* FePd8Cu2 (C2/m): DFT-r2SCAN log moment slope with log volume 0.21, hydrostatic bulk modulus 179 GPa